DFT results

K2P [R-3m] by r2SCAN+rVV10 -> hole mass (in the ab plane) 3.4 m_e, hole mass (along c) 2.0 m_e
C9H16B9CoP2 [P-1] by r2SCAN+rVV10 -> electron effective mass 4.90 electron masses